When Ag2SbGaTe4 [Ama2] is calculated with AM05 (remark: doubtful: it includes the strain energy of another functional's geometry), the ΔE vs. Fmm2 order is 17.90 meV/atom.
We ran OFR2 on SnAl2GeP4 [Amm2] (Amm2 configuration, 0% heteroatomic pairs) (remark: doubtful: it includes the strain energy of another functional's geometry) and found that its ΔE vs. Fmm2 order is 2.881 meV/atom.
When Li2HgSiS2Se2 [Aem2] is calculated with PBEsol+D3 (remark: doubtful: it includes the strain energy of another functional's geometry), the ΔE vs. Fmm2 order is 8.067 meV/atom.
We ran MS2 on Mn3Al3SiGe2 [Amm2] (remark: doubtful: it includes the strain energy of another functional's geometry) and found that its ΔE vs. Fmm2 order is 0.075 meV/atom.